Q: What does PBEsol give for La2InGa (P4/mmm, tetragonal)?
A: The bulk modulus is 56 GPa.